Calculated properties

## cubic Ta6GeSi (space group Pm-3, no. 200), Si-site In, substitution level 1/4
MACE-MPA-0 (machine-learned potential) results
ΔE_sub: 2.02 eV

## (101)-oriented tetragonal cobalt nickel silicide CoNiSi4 surface (space group P4/mmm, no. 123), slab thickness = 9.3 Å
LDA results
remark: doubtful: it includes the strain energy of another functional's geometry
surface energy σ: 1.63 J/m2

## orthorhombic intermetallic RuCuAl12 (space group Amm2, no. 38), Al-site Zn (next to 9 Al and 2 Ru), substitution level 1/48
PBEsol results
density of states within about 0.4 eV of the Fermi energy: 0.401 states/eV per atom

## cubic cesium silver yttrium chloride Cs2AgYCl6 (space group Fm-3m, no. 225), Y-site Ce, substitution level 1/4
PBEsol results
total spin magnetic moment of the cell: 1 Bohr magnetons
largest on-site spin moment: 0.991 Bohr magnetons

## orthorhombic zirconium titanium silicide ZrTiSi4 (space group F222, no. 22)
PBE results
a: 4.968 angstrom
unit-cell edge length b: 8.507 angstrom
unit-cell parameter c: 8.797 angstrom

## (110)-oriented fcc Hf surface, slab thickness = 4.7 Å
rSCAN results
density of states within about 0.2 eV of the Fermi energy: 1.070 states/eV per atom

## rhombohedral La2GeBr2 (space group R-3m, no. 166)
PET-OMAD-S+D3(BJ) (machine-learned potential) results
atomic volume: 30.5 Å³ per atom

## orthorhombic SiCO4 (space group C222_1, no. 20)
PBE results
harmonic average of the effective mass of holes over crystal directions: 1.944 mₑ

## (11-20)-oriented rhombohedral Y2ClF surface (space group R3m, no. 160), slab thickness = 7.4 Å
PBE results
surface energy σ: 0.55 J/m2

## rhombohedral SbNi2AlO6 (space group R3, no. 146), neutral Ni vacancy defect (site 1 of 2), 40-atom simulation cell
PBE results
mean outward relaxation of the nearest neighbours around the defect: 0.107 angstrom
largest host-atom relaxation distance: 0.137 angstrom

## hexagonal manganese cobalt arsenide MnCoAs (space group P-62m, no. 189)
MACE-MPA-0 (machine-learned potential) results
E_form: -0.27 eV atom⁻¹

## NaLaO2 (space group I41/amd)
PBE results
a: 4.813 angstrom
unit-cell parameter c: 11.52 angstrom
D_calc: 4.828 g/cm³
average nearest-neighbor distance: 2.441 angstrom
average distance from La to its 6 nearest neighbors: 2.451 angstrom
observed: a = 4.8, c = 11.29 Å (α-LiFeO2 type)